Formula; Symmetry; Functional; Result
TlYSi₂O₆; C2/c, no. 15; r²SCAN; "electron mass (at 10° from c) 0.89 m_e; electron mass (at 10° from the normal to the bc plane) 1.4 m_e; electron mass (along b) 2.3 m_e"
Li₂Ca₃NpO₆; C2/m, no. 12; HSE06; calculated least direct gap 3.74 eV
Sr2PdPt2; C2/c; r²SCAN; "permittivity at 633 nm (ε1) 1.4; permittivity at 633 nm (ε2) 16"
Ba₅Cr₅O₁₄; C2/m, no. 12; r2SCAN+U; elastic constant (C46) -1.4 GPa